With r²SCAN, we obtain for a Ga atom (bonded to 4 O; 3.03 Å from the defect) at an O vacancy holding one H (charge +1; as H on metal; the missing O was bonded to 2 Ga and 1 Zn; nearest metals Ga at 1.8 Å, Ga at 2.0 Å, Zn at 2.7 Å, Zn at 2.9 Å and Zn at 3.2 Å) in InGaZnO4 quenched into the amorphous state at 3 K ps⁻¹ (remark: not checked against measurements; a learned potential made the glass; without the cell's charged background, about 0.2 eV higher per unit of positive charge; with the core hole its sign may differ) an initial-state ΔBE(Ga 1s) vs. the Ga mean in the defect-free film of 0.38 eV and an initial-state Ga 1s core-level binding energy shift relative to the same atom in the defect-free structure of 0.20 eV.